[r²SCAN] α-Al₂O₃ in R-3c, iridium in an interstitial position, charge state +3 (remark: metastable, as the same atoms form a lower defect): atoms-in-molecules (AIM) charge of one aluminum atom 3.7 Å from the defect's center = 2.50 e
[r²SCAN] h-BN in P6₃/mmc, silicon–aluminum defect pair (Si(B)–Al(B)), at the measured lattice, charge +1, atom: Al with 4 N at 1.75 to 2.09 Å, part of the defect: ground-state q_Bader(Al) = 2.40 e
[r²SCAN on r²SCAN+rVV10 geometries] clean Al(111) surface, surface Al atom (bonded to 9 Al, and to W of the adsorbate; 0.2 Å above the adsorbate-free surface's top heavy atom) beside the adsorbed product of the step W(CO)5* → W(CO)4* + CO* (earlier: W(CO)6 dissociates at its bond to CO), areal coverage of 0.91 per square nanometer (remark: the product may have lower forms): Bader atomic charge q(Al) in the electronic ground state = 0.14 e, Q_Bader of Al (final state, incl. core-hole charge) = -1.09 e
[r²SCAN] alpha-quartz SiO2 in P3221, Al on Si's site next to interstitial Cu, charge 0, atom: Al with 4 O at 1.70 to 1.78 Å, part of the defect: ground-state q_Bader(Al) = 2.51 e